DFT results

[B3LYP-D4/C-PCM with 12 explicit outer waters] monoanion [CdCl3(H2O)3]⁻ in water solution, singlet with an octahedral ligand arrangement: average first-shell Cd–Cl distance = 2.641 Å, mean Cd–O(H2O) bond length = 2.405 Å, hydrogen-bond number NHB (donor: solute, acceptor: outer waters) = 6, number of hydrogen bonds accepted from outer-sphere water molecules = 9